compound; space group; method; atomic volume [Å^3/atom]
triclinic Mn4NF5; P-1; r²SCAN+U; 13
rhombohedral TlTaF6; R-3; r²SCAN+rVV10; 15